DFT results

HISS gives P on the C site neighboring a H interstitial defect (P_C–Hᵢ) in 4H-silicon carbide (P6₃mc) (k-type C site, M = 1 μB (q = +1), M = 0 μB (q = 0), metastable structure at q = +1) (remark: one charge is never the lowest (negative U); such values missed their lab check) a photon energy of vertical emission on electron capture at charge +1, if radiative of 2.16 eV, a vertical photoionization energy for electron emission from charge state 0 of 3.63 eV, a photon energy of vertical emission on hole capture at charge 0, if radiative of 0.06 eV and a vertical optical ionization energy, hole to the valence band, initial charge state +1 of 1.52 eV. HISS gives B on the Al site neighboring a H interstitial defect (B_Al–Hᵢ) in AlN (aluminum nitride) (N↑ − N↓ equivalent to 0 μB at q = +1 and 1 μB at q = 0) (remark: one charge is never the lowest (negative U); such values missed their lab check) a photon energy of vertical emission on electron capture at charge +1, if radiative of 0.77 eV, a vertical photoionization energy for electron emission from charge state 0 of 3.10 eV, a photon energy of vertical emission on hole capture at charge 0, if radiative of 3.52 eV and a vertical optical ionization energy, hole to the valence band, initial charge state +1 of 5.85 eV. HSE06 gives an O-site vacancy neighboring an O-site vacancy (V_O–V_O) in baddeleyite-type hafnium oxide (first O site 4-coordinate by Hf, mean 2.20 Å, second O site 4-coordinate by Hf, mean 2.20 Å, spin-only moments 0 μB (charge 0) and 1 μB (charge -1), charge 0 in a higher-lying local minimum) (remark: such energies were too low in their lab check) a photon energy of vertical emission on electron capture at charge 0, if radiative of 0.15 eV and a vertical photoionization energy for electron emission from charge state -1 of 1.56 eV. r²SCAN gives N on the O site neighboring an O-site vacancy (N_O–V_O) in monoclinic gallium oxide (first O site 4-coordinate by Ga, mean 2.01 Å, second O site 3-coordinate by Ga, mean 1.87 Å, spin-only moments 1 μB (charge +2) and 0 μB (charge +1), charge +1 in a higher-lying local minimum) (remark: such energies were too low in their lab check) a photon energy of vertical emission on electron capture at charge +2, if radiative of 0.52 eV and a vertical photoionization energy for electron emission from charge state +1 of 2.56 eV.